Calculated properties

clean (001) face of HfO<sub>2</sub> in the monoclinic phase, surface Hf atom (bonded to 6 O; 0.8 Å below the adsorbate-free surface's top heavy atom) beside intact adsorbed SiMe3Cl, coverage 0.95 per nm² / HSE06 ΔSCF on r2SCAN+rVV10 geometries (remark: its lab check passed, but had no case like this; the surface is metastable, as it has a lower form; its calibration, in a metal, may not carry over; at best metastable, as a reacted form is lower; a bond of the surface opens; less sure for a transition metal in a compound) / core-level Hf 4f7/2 binding energy (from the vacuum level of the adsorbate-free surface, calibrated to one measured line): 21.89 eV